Computed values

Task: estimate the WC result for Po3Se [Im-3m].
Answer: bulk modulus 57 GPa

Q: What does LDA give for the (110) surface of TiPdNiSn [F-43m] (6.6 Å film)?
A: The work function is 4.70 eV.

Q: What does PBEsol give for a neutral Co-site vacancy in intermetallic CoNi3Cu4 [Cmm2] (32-atom cell, from the pure elements)?
A: The formation energy is 1.01 eV.

Q: What does r2SCAN+rVV10 give for the intermetallic Pd3In (0001) surface [P63/mmc] (20.4 Å film)?
A: The surface energy is 1.62 J/m².

Task: estimate the r2SCAN result for a La-on-Y substitution in intermetallic YHfCo4 [F-43m] (1 in 4) (remark: doubtful: two programs disagree under PBEsol).
Answer: substitution energy 1.01 eV

Q: What does PBEsol give for TaRuCo2 [I4/mmm]?
A: The density of states within about 0.4 eV of the Fermi level is 1.058 states/eV per atom.

Q: What does MACE-MPA-0 (machine-learned potential) give for a Re-on-Cu substitution in CsCl-type PdCu (1 in 16)?
A: The substitution energy is 1.02 eV.

Q: What does PET-MAD-S 1.6 (machine-learned potential) give for Sc3Pd2 [P4/mbm]?
A: The volume is 19.7 Å³ per atom.

Q: What does r2SCAN+rVV10 give for a neutral Ga-site vacancy (6-fold site) in intermetallic Ni6ZnGa8 [R-3] (30-atom cell)?
A: The density of states within about 0.4 eV of the Fermi level is 0.397 states/eV per atom.

Q: What does PET-OMAD-S (machine-learned potential) give for the Cs2SnBr4I2 (101) surface [I4/mmm] (12.8 Å film)?
A: The surface energy is 0.04 J/m².

Task: estimate the LDA result for a sheet of Sb2S3 [P-1] (2 layers).
Answer: calculated smallest direct gap 2.130 eV
In experiments on bulk Sb2S3 (Pnma), the smallest direct gap is 1.72 eV (single crystal, direct, optical absorption).

Q: What does HSE06+D3(BJ) give for a sheet of TaSn3S2Se6 [P2/m] (2 layers) (remark: doubtful)?
A: The work function is 5.43 eV.

Task: estimate the r2SCAN+D3(BJ) result for Bi substituting for P in Rh3P2 [C222] (1 in 12).
Answer: density of states within about 0.4 eV of the Fermi level 0.388 states/eV per atom

Task: estimate the HSEsol result for intermetallic Co2ZnAl3 [P4/mmm].
Answer: calculated band gap 0.00 eV

Task: estimate the PBEsol result for Zn substituting for Ni in MoPtNi4 [F-43m] (1 in 16).
Answer: substitution energy 0.02 eV

Q: What does HSE06 give for the intermetallic PdAu2 (11-20) surface [R-3m] (4.3 Å film) (remark: doubtful: it includes the strain energy of another functional's geometry)?
A: The surface energy is 1.24 J/m².

Q: What does PET-OMAD-S (machine-learned potential) give for intermetallic Hf3In5 [Cmmm]?
A: The bulk modulus is 91 GPa.

Q: What does HSE06 give for the (11-20) surface of ScAu2Zn2Ga [P-3m1] (4.5 Å film) (remark: doubtful: it includes the strain energy of another functional's geometry)?
A: The surface energy is 0.92 J/m².

Q: What does HSE06 give for a Co-on-Ni substitution in nickel copper oxide (NiCu2O4) [Fddd] (1 in 4)?
A: The density of states within about 0.4 eV of the Fermi level is 0.164 states/eV per atom, the spin polarisation near the Fermi level is -98.61 %, the net spin moment of the cell is 9 μB and the largest spin moment on one atom is 2.995 μB.

Q: What does SOGGA give for intermetallic Hf2ZrIn3 [Cmmm]?
A: The density of states within about 0.2 eV of the Fermi level is 0.673 states/eV per atom.

Q: What does r2SCAN give for Zr4SnC2Se [P-6m2]?
A: The lattice constant a is 3.432 Å and the lattice constant c is 13.59 Å.

Task: estimate the LDA result for the (110) surface of AgAsO3 [C2/m] (8.2 Å film).
Answer: calculated band gap 1.11 eV

Q: What does r2SCAN give for a Mn-on-Ti substitution in intermetallic TiCu5 [F-43m] (1 in 4)?
A: The lattice constant a is 6.705 Å, the mean distance from the doped site to its 16 nearest neighbours is 2.818 Å and the change in volume per atom is 0.210 %.

Q: What does LDA give for tantalum titanium carbide (TaTi4C5) [I4/m]?
A: The calculated band gap is 0.00 eV.